crystal, symmetry, system, theory, remark, result
SnSeTe, -, "As substituting for Se in a sheet, 14.3% As", DFT-PBEsol, -, mean density of states in a window of roughly ±0.4 eV centred on EF 0.396 states/eV per atom
Mo2PAs3, "Cm, #8", -, DFT-PBE, -, mean density of states in a window of roughly ±0.4 eV centred on EF 0.346 states/eV per atom
breithauptite (NiSb), "P63/mmc, #194", "point defect Ge(Sb), site fraction 1/16", DFT-PBEsol, -, mean density of states in a window of roughly ±0.4 eV centred on EF 0.514 states/eV per atom
β-Ti3Au, Pm-3n, "neutral H interstitial, 32-atom cell", WC, -, mean density of states in a window of roughly ±0.4 eV centred on EF 1.058 states/eV per atom
TaSnSe4, "P-3m1, #164", "point defect As(Se) (next to 3 Ta), As doping level: 6.25%", vdW-DF2, -, mean density of states in a window of roughly ±0.4 eV centred on EF 0.441 states/eV per atom
GaAlNAs, Pm, "S substituting for As (next to 3 Al and 1 Ga), 25% S", DFT-PBEsol, -, mean density of states in a window of roughly ±0.4 eV centred on EF 0.142 states/eV per atom
Ti2Sn2S4Te3Se, -, sheet, PW91, -, mean density of states in a window of roughly ±0.4 eV centred on EF 0.367 states/eV per atom
NbMoAl10, R-3, "neutral Mo-on-Al antisite (next to 9 Al and 3 Nb), 48-atom cell", DFT-PBE, -, mean density of states in a window of roughly ±0.4 eV centred on EF 0.277 states/eV per atom
Ti2HfCN2, "P3m1, #156", "point defect W(Hf), site fraction 1/4", revTPSS, -, mean density of states in a window of roughly ±0.4 eV centred on EF 0.365 states/eV per atom
NaCl-type SnP, -, "point defect Ni(P), site fraction 1/16", DFT-PBE, -, mean density of states in a window of roughly ±0.4 eV centred on EF 0.334 states/eV per atom
Au5Sb, R32, -, DFT-PBE, doubtful, mean density of states in a window of roughly ±0.4 eV centred on EF 0.285 states/eV per atom
Fe9Co7, Pm-3m, "Ru substituting for Fe (next to 8 Fe), 11.1% Ru", DFT (LDA), -, mean density of states in a window of roughly ±0.4 eV centred on EF 1.045 states/eV per atom; spin polarization near the Fermi level -38.89 %; M_tot per cell 33.8 μB; maximum spin magnetic moment on a single atom 2.631 μB
Si7Ge, "R3, #146", "point defect Sb(Ge), site fraction 1/4", DFT-PBEsol, -, mean density of states in a window of roughly ±0.4 eV centred on EF 0.188 states/eV per atom
NbSiC2, "P63mc, #186", "point defect Ta(Nb), site fraction 1/8", DFT-r2SCAN, -, mean density of states in a window of roughly ±0.4 eV centred on EF 0.380 states/eV per atom
TaNbC, "P3m1, #156", -, PW91, -, mean density of states in a window of roughly ±0.4 eV centred on EF 0.378 states/eV per atom